First-principles data

crystal & case & theory & remark & result \\
\hline
step in which adsorbed CH$_{2}$CHCHCH and adsorbed O react to give adsorbed CH$_{2}$CHCCH and adsorbed OH on Ru(10-15) & - & rev-vdW-DF2 & not checked against measurements & energy of reaction with all species adsorbed separately -0.05 eV \\
reaction MoCp(CO)(NO)* → MoCp(NO)* + CO* on Mo(321) & - & optB88-vdW//rev-vdW-DF2 & this method puts whole depositions too far uphill & energy of reaction with all species adsorbed separately 0.22 eV \\
noncrystalline SiO$_{2}$ surface with 4.1 OH per 100 Å² & etch step (*O)3SiF + H2O(g) + H2O(g) → (*O)2SiF(OH) + *OH + H2O(g) (H2O breaking the Si-O back bond, with a second H2O as the proton's relay), at the Si that starts bonded to F at 1.58, O at 1.60, O at 1.61 and O at 1.63 Å, whose 1.61 Å bond breaks, 1.45 nm² cell & HSE06-D3(BJ)//r2SCAN+rVV10 with a CCSD(T) cluster correction & not checked against measurements; one patch of a glass that a learned potential made; one site of one small amorphous model; other bonds change too; the reference surface relaxed to a lower form; the surface is metastable, as it has a lower form & net energy change from isolated reactants to isolated products -1.28 eV; E(adsorbed products) − E(separated reactants) -1.74 eV; desorption energy of the gas-phase product 0.46 eV \\